DFT results

gallium nitride in P6₃mc, no. 186, cleavage fracture along a (10-10) sheet of H_i defects, wurtzite structure, 6.04 H per nm² or 1 per primitive cell of the plane, neutral cell, cut between atomic planes 1.84 Å apart, with Ga and N outermost on both sides by r2SCAN+rVV10 on r2SCAN geometries (remark: not checked against measurements; the guests shear the closed cell, which makes the changes in the works too low) => change in the rigid work of separation per H atom (from the pure crystal's) -3.25 eV, peak traction (in rigid separation, estimated at r2SCAN's peak opening) 21.2 GPa, relative change in the peak traction (from the pure crystal's, estimated at r2SCAN's peak opening) -45.0 %
gallium oxide in C2/m, no. 12, cleavage fracture along a (100) sheet of H_i defects, β-gallia-type structure, axes b < c < a, β = 104°, 11.29 H per nm² or 2 per primitive cell of the plane, neutral cell, cut between atomic planes 1.83 Å apart, with O outermost on both sides by r²SCAN (remark: not checked against measurements; the guests' form in the crystal is probably only metastable) => change in the rigid work of separation per H atom (from the pure crystal's) -0.36 eV, peak traction (in rigid separation) 9.94 GPa, relative change in the peak traction (from the pure crystal's) -38.1 %